[r²SCAN+rVV10 with HSE06 band edges] rock-salt KI(100)/orthorhombic GeSe(001) heterojunction: valence band step from GeSe to KI = -1.45 eV, conduction band step from GeSe to KI = 1.93 eV